DFT results

1. LuZrPt2Au2 [No. 8]: DFT-PBE (remark: doubtful: the cell and its end members may not have kept one structure) formation energy referenced to the C2/m phases of LuZrAu4 and LuZrPt4 -80.93 meV per atom